Computed values

## high-pressure δ-vanadium pentoxide, selenium substituting for vanadium, on 1 of 8 sublattice sites
WC results
theoretical gap between the highest occupied and lowest unoccupied levels: 0.000 eV

## Al2In5As6Sb (#8), neutral interstitial hydrogen atom, simulation box of 28 atoms
DFT (LDA) results
theoretical gap between the highest occupied and lowest unoccupied levels: 0.000 eV

## Al5In3PAs7 (#160), neutral arsenic vacancy defect (site 1 of 7), simulation box of 48 atoms
hybrid DFT (HSE06) results
theoretical gap between the highest occupied and lowest unoccupied levels: 0.000 eV
maximum local spin moment: 0.086 Bohr magnetons

## Ag3LaSb2 (#164), neutral lanthanum self-interstitial, simulation box of 36 atoms
AM05 results
theoretical gap between the highest occupied and lowest unoccupied levels: 0.000 eV

## Rb2MnI6 (Fm-3m), neutral I-on-Mn antisite, 36-atom cell
DFT (r2SCAN) results
theoretical gap between the highest occupied and lowest unoccupied levels: 0.000 eV

## Ga2SrSe2Te2 (#66), neutral antisite strontium on the tellurium sublattice, simulation box of 28 atoms
hybrid DFT (HSE06) results
theoretical gap between the highest occupied and lowest unoccupied levels: 0.631 eV

## rhombohedral lanthanum aluminate (#167), tungsten substituting for lanthanum, on 1 of 8 sublattice sites
hybrid DFT (HSE06) results
theoretical gap between the highest occupied and lowest unoccupied levels: 3.218 eV
total spin magnetic moment of the cell: 3 Bohr magnetons
maximum local spin moment: 1.709 Bohr magnetons

## Bi3Sb3O3AsS5 (#35), intermediate pair configuration
HSE06+D3(BJ) results
theoretical gap between the highest occupied and lowest unoccupied levels: 0.000 eV

## YK2SbS4 (#10), neutral antisite yttrium on the potassium sublattice (site 1 of 2), simulation box of 32 atoms
hybrid DFT (HSE06) results
theoretical gap between the highest occupied and lowest unoccupied levels: 0.000 eV

## AlMnLa3S7 (#173)
DFT (PBEsol) results
remark: not the ground state
theoretical gap between the highest occupied and lowest unoccupied levels: 0.139 eV
theoretical largest E_g near the Fermi energy: 0.633 eV

## Fe2HfSr3O9 (#164)
hybrid DFT (HSE06) results
theoretical gap between the highest occupied and lowest unoccupied levels: 0.000 eV
maximum local spin moment: 3.629 Bohr magnetons

## PuCl3, Te substituting for Cl (2-fold site) in a sheet, 1 in 24
SOGGA results
theoretical gap between the highest occupied and lowest unoccupied levels: 0.000 eV

## HgAg2Se2 (#12)
DFT (PBEsol) results
theoretical gap between the highest occupied and lowest unoccupied levels: 0.199 eV

## Sn4CdSe5 (#79), neutral antisite cadmium on the selenium sublattice (next to 2 Cd and 4 Sn), simulation box of 30 atoms
DFT (r2SCAN) results
theoretical gap between the highest occupied and lowest unoccupied levels: 0.000 eV

## CuC2N3 (copper(I) dicyanamide) (#63), germanium substituting for nitrogen (next to 1 C), on 1 of 24 sublattice sites
rev-vdW-DF2 results
theoretical gap between the highest occupied and lowest unoccupied levels: 0.274 eV

## PdNiF6 (R-3), Co substituting for Ni, 1 in 4
DFT (LDA) results
theoretical gap between the highest occupied and lowest unoccupied levels: 0.000 eV